Calculated properties

hydroxylated β-Ga2O3(010) surface with 5.8 terminal and 5.8 bridging OH groups per nm², surface Ga atom (bonded to 5 O, and to O of the adsorbate; 1.8 Å below the adsorbate-free surface's top heavy atom) beside the adsorbed product of the step O-GaMe2* + O3 → O-GaMe(OOOMe)* (earlier: GaMe3 binds at O-H and loses Me as CH4), surface coverage 0.73 nm⁻² by r2SCAN ΔSCF on r2SCAN+rVV10 geometries (remark: its lab check passed, but had no case like this; its calibration, in a metal, may not carry over; the product may have lower forms) => core-level Ga 2p3/2 binding energy (from the vacuum level of the adsorbate-free surface, calibrated to one measured line) 1122.31 eV